Simulation summary

Calculations on a wurtzite AlN(0001) slab between two RhAl(110) contacts held at equal potential (8 cation planes thick, CsCl-type RhAl strained to fit the film, abrupt single-domain model, polarized from bottom to top, with one N vacancy in the outermost layer at the top interface, one per 83 Å², neutral cell, planes counted from the interface that the polarization points away from) with r²SCAN+rVV10 (remark: not checked against measurements; the electrode is strained by up to 6.4%) yield a band shift due to the defect at cation plane 1, relative to E<sub>F</sub> of 0.00 eV, a band shift due to the defect at cation plane 2, relative to E<sub>F</sub> of -0.02 eV, a band shift due to the defect at cation plane 3, relative to E<sub>F</sub> of -0.04 eV, a band shift due to the defect at cation plane 4, relative to E<sub>F</sub> of -0.06 eV, a band shift due to the defect at cation plane 5, relative to E<sub>F</sub> of -0.08 eV and a band shift due to the defect at cation plane 6, relative to E<sub>F</sub> of -0.10 eV.
Calculations on a ferroelectric Pca2_1 Hf<sub>0.5</sub>Zr<sub>0.5</sub>O<sub>2</sub>(001) film sandwiched between W(110) electrodes under short-circuit conditions (8-cation-layer film, cation-ordered, strained bcc W electrodes matching the film, abrupt single domain, cubic fluorite taken as zero polarization, P pointing from bottom interface to top, one H added between cation planes 1 and 2 from the bottom, 1 per 79 Å², charge-neutral cell, counting starts at the interface P points away from) with r²SCAN+rVV10 (remark: not checked against measurements) yield a band shift due to the defect at cation plane 1, relative to E<sub>F</sub> of -0.14 eV, a band shift due to the defect at cation plane 2, relative to E<sub>F</sub> of -0.22 eV, a band shift due to the defect at cation plane 3, relative to E<sub>F</sub> of -0.21 eV, a band shift due to the defect at cation plane 4, relative to E<sub>F</sub> of -0.16 eV, a band shift due to the defect at cation plane 5, relative to E<sub>F</sub> of -0.12 eV and a band shift due to the defect at cation plane 6, relative to E<sub>F</sub> of -0.08 eV.
Calculations on a polar Pca2_1 HfO<sub>2</sub>(001) slab between the Ti faces of two TiN(111) electrodes shorted together (8 cation planes thick, rock-salt TiN strained to fit the film, abrupt single-domain model, polarization counted from cubic fluorite, polarized from bottom to top, with one O moved from the film's outermost layer into the electrode at the top interface, one per 79 Å², neutral cell, planes counted from the interface that the polarization points away from) with r²SCAN+rVV10 (remark: not checked against measurements; an electrode reconstructed; the defect may be spread over several sites) yield a band shift due to the defect at cation plane 1, relative to E<sub>F</sub> of -0.01 eV, a band shift due to the defect at cation plane 2, relative to E<sub>F</sub> of -0.04 eV, a band shift due to the defect at cation plane 3, relative to E<sub>F</sub> of -0.05 eV, a band shift due to the defect at cation plane 4, relative to E<sub>F</sub> of -0.06 eV, a band shift due to the defect at cation plane 5, relative to E<sub>F</sub> of -0.09 eV and a band shift due to the defect at cation plane 6, relative to E<sub>F</sub> of -0.12 eV.